First-principles data

1. c-BN, substitutional vanadium on the boron site, charge -1, spin 3/2, about C3v symmetry, nucleus: B with 4 N at 1.50 to 1.58 Å, 2.64 Å from the atom with the most spin, mean of 3 alike: HSE06 (remark: in a test radical the isotropic part was over 25% off the all-electron value) isotropic ¹¹B hyperfine coupling constant 4.00 MHz, A$_{dip}$(¹¹B) (A∥ = A$_{iso}$ + 2A_dip) 1.07 MHz